Computed values

r²SCAN+rVV10 run on La3Cu3Bi4 (I-43d, #220) finished: ΔEf = -0.78 eV/atom
r²SCAN run on Nb4Mo3Rh (Pmmm, #47) finished: ΔEf = -0.22 eV/atom